DFT results

With rev-vdW-DF2, we obtain for the reaction Al(C2H5)2(acac)* → Al(C2H5)(acac)* + C2H5* on Al/Ni-terminated NiAl(110) (acac: acetylacetonate) a TS Al···C distance (bond cleavage) of 2.87 Å, an absolute value of the transition-state imaginary frequency, frozen slab of 85 cm^-1, a Bader charge on the adsorbate in the transition state (net) of -1.29 e and a zero-point energy contribution to the forward activation barrier of -0.02 eV. With rev-vdW-DF2, we obtain for the reaction Al(CH3)(Cp)* → Al(Cp)* + CH3* on Al-terminated RuAl(100) (remark: the saddle has no imaginary mode on a rigid slab) a TS Al···C distance (bond cleavage) of 2.87 Å, a Bader charge on the adsorbate in the transition state (net) of 0.06 e and a zero-point energy contribution to the forward activation barrier of 0.06 eV. With rev-vdW-DF2, we obtain for the reaction Al(iPr-amd)(C2H5)2* → Al(iPr-amd)(C2H5)* + C2H5* on Al-terminated θ-CuAl2(001) (iPr-amd: N,N'-diisopropylacetamidinate) a TS Al···C distance (bond cleavage) of 2.68 Å, an absolute value of the transition-state imaginary frequency, frozen slab of 66 cm^-1, a Bader charge on the adsorbate in the transition state (net) of -1.87 e and a zero-point energy contribution to the forward activation barrier of -0.02 eV. Calculations on the reaction Al(CH₃)I* → AlI* + CH₃* on Al-terminated γ-TiAl(110) with rev-vdW-DF2 yield a TS Al···C distance (bond cleavage) of 2.63 Å, an absolute value of the transition-state imaginary frequency, frozen slab of 68 cm^-1, a Bader charge on the adsorbate in the transition state (net) of -0.99 e and a zero-point energy contribution to the forward activation barrier of -0.01 eV. With rev-vdW-DF2, we obtain for the formation of Al(CH₃CH(CH₂)CH₃)F* and CH₃CH(CH₂)CH₃* from Al(CH₃CH(CH₂)CH₃)2F* on the Al₃Ti(110) slab terminated by Al atoms a TS Al···C distance (bond cleavage) of 2.31 Å, an absolute value of the transition-state imaginary frequency, frozen slab of 17 cm^-1, a Bader charge on the adsorbate in the transition state (net) of -1.04 e and a zero-point energy contribution to the forward activation barrier of 0.00 eV. With rev-vdW-DF2, we obtain for the surface reaction Al(CH₃)_ad → Al_ad + CH₃_ad on Mo(321) a TS Al···C distance (bond cleavage) of 2.61 Å, an absolute value of the transition-state imaginary frequency, frozen slab of 78 cm^-1, a Bader charge on the adsorbate in the transition state (net) of 0.12 e and a zero-point energy contribution to the forward activation barrier of -0.04 eV. With rev-vdW-DF2, we obtain for Al(CH₃CH(CH₂)CH₃)Cp* → Al(CH₃CH(CH₂)CH₃)* + Cp* on Al/Co-terminated CoAl(110) (* = adsorbed) a TS Al···C distance (bond cleavage) of 2.74 Å, an absolute value of the transition-state imaginary frequency, frozen slab of 135 cm^-1, a Bader charge on the adsorbate in the transition state (net) of 0.10 e and a zero-point energy contribution to the forward activation barrier of -0.01 eV. With rev-vdW-DF2, we obtain for the reaction Al(CH3)(Cp)* → Al(Cp)* + CH3* on Al/Rh-terminated RhAl(110) a TS Al···C distance (bond cleavage) of 2.45 Å, an absolute value of the transition-state imaginary frequency, frozen slab of 149 cm^-1, a Bader charge on the adsorbate in the transition state (net) of 0.31 e and a zero-point energy contribution to the forward activation barrier of 0.00 eV. With rev-vdW-DF2, we obtain for the reaction Al(Me-amd)(C2H5)2* → Al(Me-amd)(C2H5)* + C2H5* on Al/Ir-terminated IrAl(110) (Me-amd: N,N'-dimethylacetamidinate) a TS Al···C distance (bond cleavage) of 2.67 Å, an absolute value of the transition-state imaginary frequency, frozen slab of 47 cm^-1, a Bader charge on the adsorbate in the transition state (net) of 0.29 e and a zero-point energy contribution to the forward activation barrier of -0.02 eV. With rev-vdW-DF2, we obtain for Al(N(CH₃)₂)Cp* → Al(N(CH₃)₂)* + Cp* on Al/Sc-terminated Al₃Sc(111) (* = adsorbed) a TS Al···C distance (bond cleavage) of 2.30 Å, an absolute value of the transition-state imaginary frequency, frozen slab of 75 cm^-1 and a zero-point energy contribution to the forward activation barrier of -0.04 eV. With rev-vdW-DF2, we obtain for the formation of Al(CH₃CH(CH₂)CH₃)Cl* and CH₃CH(CH₂)CH₃* from Al(CH₃CH(CH₂)CH₃)2Cl* on the Al₃Ta(110) slab terminated by Al atoms a TS Al···C distance (bond cleavage) of 2.45 Å, an absolute value of the transition-state imaginary frequency, frozen slab of 51 cm^-1, a Bader charge on the adsorbate in the transition state (net) of -0.91 e and a zero-point energy contribution to the forward activation barrier of 0.02 eV. With rev-vdW-DF2, we obtain for the surface reaction Al(CH₃)_ad → Al_ad + CH₃_ad on Ru(101̄5) a TS Al···C distance (bond cleavage) of 2.52 Å, an absolute value of the transition-state imaginary frequency, frozen slab of 108 cm^-1, a Bader charge on the adsorbate in the transition state (net) of 0.97 e and a zero-point energy contribution to the forward activation barrier of -0.03 eV. Calculations on the reaction Al(CH3)F2* → AlF2* + CH3* on Rh(211) with rev-vdW-DF2 yield a TS Al···C distance (bond cleavage) of 2.46 Å, an absolute value of the transition-state imaginary frequency, frozen slab of 52 cm^-1, a Bader charge on the adsorbate in the transition state (net) of 0.38 e and a zero-point energy contribution to the forward activation barrier of -0.02 eV.